First-principles data

GaAlAs<sub>2</sub>:Se (P-4m2, 6.25% of As sites, [Se] = 1.4×10²¹ cm⁻³), ordered alloy, neutral dopants in a periodic supercell, undoped r2SCAN lattice parameters, without SOC by r2SCAN (remark: the same calculation in HSE06 missed its lab check; the sampled k-points may miss some valleys) → rise of the absorption edge (undoped host with as many electrons in jellium) 0.495 eV, optical effective mass (undoped host with as many electrons in jellium) 0.365 m_e, unscreened plasma energy (undoped host with as many electrons in jellium) 2.27 eV
isolated Rh adatom at an Zn-alloyed A-type step edge on Rh(111) (Zn in alternate edge sites) by transition-state theory on PBEsol (remark: the same calculation in r2SCAN+rVV10 missed its lab check on barriers; the added element's arrangement is assumed; the prefactor is assumed, and may be tenfold off; only a scale, as the barrier is under 3 kT) → rate per path of hopping on the terrace (400 °C) 3.8e+11 s⁻¹
clean cubic TaN(100) in a distorted geometry, C atom (bonded to 3 H and N; one of 3 alike) of intact adsorbed NMe3, coverage 0.65 × 10¹⁴ cm⁻² by r²SCAN on r²SCAN+rVV10 geometries (remark: the thin slab distorts; the surface is metastable, as it has a lower form) → Bader charge of C (ground state) 0.28 e, range of the initial-state C 1s shifts over the like atoms (highest less lowest) 0.10 eV
CH<sub>3</sub>OH(ads) → CH<sub>3</sub>O(ads) + H(ads) on acetylacetonate-covered Mo(110) (2.3 ligands/nm²), 1.75 nm² cell, acac: acetylacetonate by RPBE//rev-vdW-DF2 (remark: not checked against measurements; the layer has a lower arrangement that the search missed) → reaction energy (each species adsorbed separately) -1.03 eV
a-SiO<sub>2</sub> (4.1 OH/nm²), band of the antisymmetric C-H stretch of CH3 bonded to N (mixed with the symmetric C-H stretch of CH3 bonded to C; antisymmetric C-H stretch of CH2 bonded to C and N; the lower in wavenumber of 2 such; one mode per cell) at the reacting site after the step (O)2Hf(NEtMe)2* + H2O → (O)2Hf(NEtMe)(OH)* + HNEtMe (earlier: Hf(NEtMe)4 binds at O-H and loses NEtMe as HNEtMe, then the grafted group loses NEtMe as HNEtMe to another O-H), cell covering 1.5 square nanometres by r²SCAN+rVV10 (remark: not checked against measurements; one small patch, and a learned potential made the glass; the product may have lower forms) → infrared intensity (per cell, field normal to the surface) 0.2 km/mol
gas-phase dissociative ionization e⁻ + CoCp(PMe3) → Co(PMe3) + Cp⁺ + 2 e⁻ by ωB97M-V//ωB97X-D3(BJ) (remark: not checked against measurements; a ground state's spin is unsure; spin-contaminated) → thermochemical threshold energy at 0 K 12.25 eV
monoclinic HfO2 [P21/c], Ba on Hf's site next to Ti on Hf's site, charge -1, spin 1/2, about C1 symmetry, nucleus: O with 1 Ti at 1.85 Å, 1 O at 2.04 Å, 1 Hf at 2.12 Å and 1 Ba at 2.51 Å, 2.04 Å from the atom with the most spin by HSE06 (remark: this charge is never the stable one) → isotropic ¹⁷O hyperfine coupling a -75.2 MHz, axial ¹⁷O hyperfine coupling b (A∥ = a + 2b) -59.3 MHz, quadrupole coupling eQVzz/h of ¹⁷O -4.81 MHz, field-gradient asymmetry η 0.71, net spin on the atom (in its Voronoi cell) 0.359 electrons, net s spin on the atom (in its PAW sphere) 0.011 electrons
beta-Si<sub>3</sub>N<sub>4</sub>, Si–Si complex (Si<sub>N</sub>–Si<sub>N</sub>), charge +1, spin 1/2, on the N site with 3 Si at a mean 1.73 Å and the N site with 3 Si at a mean 1.73 Å, about C3 symmetry, nucleus: N with 3 Si at 1.72 to 1.74 Å, 3.15 Å from the atom with the most spin, mean of 6 alike by PBEsol on HSE06 geometries (remark: this charge is never the stable one) → isotropic ¹⁴N hyperfine coupling a 1.17 MHz, axial ¹⁴N hyperfine coupling b (A∥ = a + 2b) 0.91 MHz, quadrupole coupling eQVzz/h of ¹⁴N -1.97 MHz, net spin on the atom (in its Voronoi cell) 0.016 electrons